First-principles data

We ran DFT (r2SCAN) on InAl2N3 (P-3m1) (+2% uniaxial strain along [1-100]) and found that its lowest optical phonon at the zone centre (negative if imaginary) is 155.4 cm⁻¹, its mean lattice thermal conductivity at 300 K is 12.58 W/(m K), its lattice thermal conductivity across the c axis at 300 K is 13.04 W/(m K), its lattice thermal conductivity along the c axis at 300 K is 11.64 W/(m K) and its mean lattice thermal conductivity at 300 K with a single isotope of each element is 12.59 W/(m K).